With DFT-r2SCAN, we obtain for Hf<sub>10</sub>Sn<sub>7</sub> in P-31m, trigonal a ⟨ε<sub>2</sub>^inter⟩ (800–2500 nm) of 30.

With DFT-r2SCAN, we obtain for Ca<sub>2</sub>Rh<sub>2</sub>Sn<sub>3</sub> in C2/m, monoclinic a ⟨ε<sub>2</sub>^inter⟩ (800–2500 nm) of 22.

With DFT-r2SCAN, we obtain for Nb5Te4 in I4/m a ⟨ε<sub>2</sub>^inter⟩ (800–2500 nm) of 36.

Calculations on SmAgAs<sub>2</sub> in P4/nmm, tetragonal with DFT-r2SCAN yield a ⟨ε<sub>2</sub>^inter⟩ (800–2500 nm) of 13.

Calculations on Y<sub>2</sub>Ir<sub>12</sub>P<sub>7</sub> in P-3, trigonal with DFT-r2SCAN yield a ⟨ε<sub>2</sub>^inter⟩ (800–2500 nm) of 23.

With DFT-r2SCAN, we obtain for Hf<sub>4</sub>RhAg in P4/mmm, tetragonal a ⟨ε<sub>2</sub>^inter⟩ (800–2500 nm) of 36.

Calculations on MoNi<sub>2</sub>Rh in Pmm2, orthorhombic with DFT-r2SCAN yield a ⟨ε<sub>2</sub>^inter⟩ (800–2500 nm) of 60.

Calculations on Ti<sub>6</sub>GeC<sub>3</sub> in P2<sub>1</sub>/m, monoclinic with DFT-r2SCAN yield a ⟨ε<sub>2</sub>^inter⟩ (800–2500 nm) of 35.

With DFT-r2SCAN, we obtain for Cu<sub>2</sub>Zn<sub>7</sub> in P-31m, trigonal a ⟨ε<sub>2</sub>^inter⟩ (800–2500 nm) of 40.

With DFT-r2SCAN, we obtain for Sr<sub>2</sub>Pd<sub>6</sub>As<sub>3</sub> in P-62m, hexagonal a ⟨ε<sub>2</sub>^inter⟩ (800–2500 nm) of 30.

Calculations on RhBi2 in P-1 with r2SCAN+rVV10 yield a ⟨ε<sub>2</sub>^inter⟩ (800–2500 nm) of 37.

Calculations on Fe<sub>2</sub>Pd<sub>3</sub>Ag in P4/mmm, tetragonal with DFT-r2SCAN yield a ⟨ε<sub>2</sub>^inter⟩ (800–2500 nm) of 25.